First-principles data

tetragonal Zr2TiPt9 intermetallic (space group P4/mmm, tetragonal) | r2SCAN | N(EF) including spin-orbit coupling: 0.15 per eV per atom | cohesion energy calculated with SO coupling: 6.19 eV atom⁻¹
monoclinic cesium cerium terbium selenide Cs2CeTb2Se6 (space group C2/m, monoclinic) | r2SCAN+rVV10 | energy separation ΔE to the next valence band: 0.00 eV
rhombohedral SrGa2O(BO3)2 (space group R32, rhombohedral) | r2SCAN | ρ_calc: 3.41 g/cm³
GeS (space group P3m1) | r2SCAN+rVV10 | per-atom electron population of the occupied Ge(4s) states: 1.8 | VBM-referenced center of mass of the occupied Ge 4s partial DOS: -7.09 eV | per-atom electron population of the occupied Ge(4p) states: 2.0 | per-atom electron population of the occupied S(3p) states: 4.4 | VBM-referenced center of mass of the occupied S 3p partial DOS: -3.92 eV